amorphous InGaZnO4 of low density (4.75 g/cm³), O atom (neighbours Zn at 1.87 Å (which has 4 O), In at 2.03 Å (4 O), In at 2.05 Å (5 O); 2.51 Å from the defect) at an O vacancy holding one H (charge +1; as H on metal; the missing O was bonded to 3 In; nearest metals In at 2.2 Å, In at 2.2 Å, In at 3.0 Å, Zn at 3.2 Å and In at 3.7 Å); r2SCAN (remark: such values missed their lab check; a learned potential made the glass); ¹⁷O quadrupolar coupling constant C_Q: 5.56 MHz; EFG tensor asymmetry: 0.47
non-crystalline In–Ga–Zn oxide with [In]:[Ga]:[Zn] = 2:1:1, O atom (bonded to 1 In, 1 Ga and 2 Zn; 3.28 Å from the defect) at an O vacancy (charge 0; the missing O was bonded to 1 In and 2 Ga; nearest metals In at 1.5 Å, Ga at 1.7 Å, Ga at 2.8 Å, Zn at 3.2 Å and Zn at 3.3 Å); LAK on r²SCAN geometries (remark: such values missed their lab check; a learned potential made the glass); ¹⁷O quadrupolar coupling constant C_Q: 2.56 MHz
amorphous Ga-Zn oxide (Ga:Zn = 1:2), O atom (bonded to 1 Ga and 2 Zn; 2.82 Å from the defect) at interstitial H (charge +1; as a hydroxyl; nearest metals Zn at 2.5 Å, Zn at 2.7 Å, Zn at 2.8 Å, Ga at 2.8 Å and Ga at 3.1 Å); r2SCAN (remark: such values missed their lab check; a learned potential made the glass; includes a lasting rearrangement of the glass); ¹⁷O quadrupolar coupling constant C_Q: 5.10 MHz; EFG tensor asymmetry: 0.84